Q: What does PBE give for NaAlSi (P4/nmm, tetragonal)?
A: The energy of formation is -0.10 eV/atom.

Task: estimate the r2SCAN result for YPt2B (P6_222, hexagonal).
Answer: energy of formation -1.10 eV/atom

Q: What does r2SCAN give for PdPtSb2 (P-3m1, trigonal)?
A: The energy of formation is -0.45 eV/atom.

Q: What does r²SCAN+rVV10 give for KHgBi (P6_3/mmc, hexagonal)?
A: The energy of formation is -0.36 eV/atom.